{"formula": "amorphous InGaZnO4 with a low mass density of 5.24 g cm⁻³", "case": "O atom (neighbours In at 2.01 Å (which has 4 O), In at 2.11 Å (4 O), In at 2.14 Å (6 O); 2.23 Å from the defect) at an O vacancy (charge +1; the missing O was bonded to 2 In and 1 Zn; nearest metals Zn at 1.9 Å, In at 2.3 Å, In at 2.5 Å, Ga at 3.1 Å and Ga at 3.8 Å)", "xc": "LAK on r2SCAN geometries", "remark": "not checked against measurements; a learned potential made the glass; this form is never the stable one in HSE06", "isotropic component of the ¹⁷O hyperfine tensor [MHz]": -65.6, "¹⁷O hyperfine tensor eigenvalue closest to zero [MHz]": -59.1, "principal value of A(¹⁷O) with the second-largest magnitude [MHz]": -59.6, "¹⁷O HFC tensor principal value of greatest magnitude [MHz]": -78.0}
{"formula": "amorphous SiO2", "case": "one He atom, at one cell's bottleneck, in a ring of 7 Si and 7 O atoms, centred 2.12 Å from the nearest atom of the undisturbed glass, closest contact He to O 2.35 Å", "xc": "PBE0-D3(BJ) on r2SCAN+rVV10 geometries", "remark": "not checked against measurements; a learned potential made the glass", "E_a for permeation (highest transition state on the easiest route through the glass vs. the free gas) [eV]": 0.17, "diffusion energy barrier ΔE_diff (top of the easiest pathway through the glass, with the lowest-energy site as zero) [eV]": 0.23}